Computed values

[r²SCAN] D022 Al3Ti (space group I4/mmm, no. 139), dilute Ag dopant (remark: it replaces Ti; with a chemical potential of -1.72 eV for the replaced atom): solution energy relative to the elemental solute = 0.48 eV
[r²SCAN] IrMn5(001) slab (space group Cmmm, no. 65), outermost layer 3 Mn, subsurface Mn2Ir: E_vac − EF = 4.22 eV